AlB4P5 (R3m, #160) / hybrid DFT (HSE06) (remark: doubtful) / calculated minimum direct band gap 2.032 eV
AuCs5O2Te (P4/mmm, #123) / GW (G₀W₀@HSE06) / calculated minimum direct band gap 2.399 eV
Cd2S4SeZn3 (R3m, #160) / AK13 / harmonic mean of the directional hole effective masses 0.591 m_0
LaPdSi (P-6m2), -2.4% uniaxial strain along [1-100] / DFT (PBEsol) / mean atomic volume 21.7 Å³ per atom
HfSe3TeZr (P3m1, #156), -1% biaxial strain in the (0001) plane / r2SCAN+rVV10 / frequency of the lowest Γ-point optical mode (negative values denote imaginary frequencies) 22.93 cm⁻¹
YAg (P63/mmc) / DFT (LDA) / calculated band gap Eg 0.00 eV [experimental value: YAg (B2 (CsCl type), Pm-3m): band gap = 0 eV (a metal, no gap)]
Au2In3Ir (P4/mmm, #123) / vdW-DF-cx / calculated band gap Eg 0.00 eV
Ca2Pd3Si (R-3m, #166), +2% biaxial strain in the (11-20) plane, other dimensions held / DFT (PBEsol) / frequency of the lowest Γ-point optical mode (negative values denote imaginary frequencies) 82.69 cm⁻¹